DFT results

H interstitial near the amorphous La2O3/amorphous HfO2 interface, 3.8 Å deep in the amorphous HfO2 measured from interface #1, number of bonds: 1 to O for charge +1 e, 2 to Hf and 2 to La for charge -1 e by HISS (remark: one site in one model; shallow levels aren't counted; its depth differs with its charge) -> stable charge with the Fermi level at the VBM of amorphous La2O3 1 e, stable charge with the Fermi level at the CBM of amorphous La2O3 -1 e
an O vacancy near the interface of amorphous La2O3 on amorphous SiO2, 4.4 Å into the amorphous SiO2 from interface 1, at a site bonded to 2 Si by r2SCAN (remark: one site in one model; shallow levels aren't counted; includes a wider rearrangement of the stack) -> stable charge with the Fermi level at the VBM of amorphous La2O3 2 e, stable charge with the Fermi level at the CBM of amorphous La2O3 0.00 e